According to GGA-PBEsol, Li4TaBiNb2O12 [C2] has a mean interatomic distance between tantalum and its 6 nearest neighbouring atoms of 1.994 Å and a mean interatomic distance between bismuth and its 6 nearest neighbouring atoms of 2.108 Å.
According to GGA-PBE, Ge1 Nb1 Se1 Ta1 [P1, #1] has a mean interatomic distance between tantalum and its 6 nearest neighbouring atoms of 2.640 Å.
According to GGA-PBEsol, TiTa3O8 [P2/m] has a mean interatomic distance between tantalum and its 6 nearest neighbouring atoms of 2.036 Å.
At the GGA-PBE level, Nb1 O14 Ta1 Y6 [C2/m, #12] shows a mean interatomic distance between tantalum and its 6 nearest neighbouring atoms of 1.993 Å and a mean interatomic distance between niobium and its 6 nearest neighbouring atoms of 1.990 Å.
According to r²SCAN, Ta2Mo8Ge3Si3 [C2] has a mean interatomic distance between tantalum and its 6 nearest neighbouring atoms of 2.628 Å.
At the r²SCAN level, Al4 Nb3 O16 Ta1 [Immm, #71] shows a mean interatomic distance between tantalum and its 6 nearest neighbouring atoms of 1.981 Å.
According to GGA-PBEsol, Sc2TaNbO8 [P2] has a mean interatomic distance between tantalum and its 6 nearest neighbouring atoms of 2.002 Å and a mean interatomic distance between niobium and its 6 nearest neighbouring atoms of 2.003 Å.
At the r²SCAN level, Nb1 O8 Sc1 Ta1 Y1 [P2, #3] shows a mean interatomic distance between tantalum and its 6 nearest neighbouring atoms of 2.008 Å and a mean interatomic distance between niobium and its 6 nearest neighbouring atoms of 2.018 Å.
According to r²SCAN+D3(BJ), Ta2W2SSe7 [Pm] has a mean interatomic distance between tantalum and its 6 nearest neighbouring atoms of 2.572 Å.
At the GGA-PBE level, LiTaO3 (lithium metatantalate) [C2/m, #12] shows a mean interatomic distance between tantalum and its 6 nearest neighbouring atoms of 2.005 Å.
At the r²SCAN level, ordered TaAs0.25P0.75 [Cm, #8] shows a mean interatomic distance between tantalum and its 6 nearest neighbouring atoms of 2.554 Å.
At the GGA-PBEsol level, Bi2 Nb1 O8 Ta1 [Pm, #6] shows a mean interatomic distance between tantalum and its 6 nearest neighbouring atoms of 2.019 Å and a mean interatomic distance between niobium and its 6 nearest neighbouring atoms of 2.019 Å.
At the GGA-PBE level, Ta3NbAs4O20 [Pm] shows a mean interatomic distance between tantalum and its 6 nearest neighbouring atoms of 1.981 Å and a mean interatomic distance between niobium and its 6 nearest neighbouring atoms of 1.979 Å.
According to GGA-PBEsol, Dy2TaNbO8 [P2] (remark: doubtful: the cells may be in different spin or electronic states, so their differences needn't come from the stated change) has a mean interatomic distance between tantalum and its 6 nearest neighbouring atoms of 2.014 Å.
At the r²SCAN level, La3Y3Ta2O14 [Pm] shows a mean interatomic distance between tantalum and its 6 nearest neighbouring atoms of 1.989 Å.
According to GGA-PBE, TaNbSb2O10 [P1] has a mean interatomic distance between tantalum and its 6 nearest neighbouring atoms of 2.022 Å.
According to GGA-PBEsol, K1 Li1 Nb1 O6 Ta1 [C2, #5] has a mean interatomic distance between tantalum and its 6 nearest neighbouring atoms of 1.998 Å and a mean interatomic distance between niobium and its 6 nearest neighbouring atoms of 1.983 Å.
At the r²SCAN level, Hf2 N6 Nb1 Ta1 Zr2 [Amm2, #38] shows a mean interatomic distance between tantalum and its 6 nearest neighbouring atoms of 2.265 Å.
According to GGA-PBE, Hf1 N7 Ta2 Zr4 [C2/m, #12] has a mean interatomic distance between tantalum and its 6 nearest neighbouring atoms of 2.235 Å.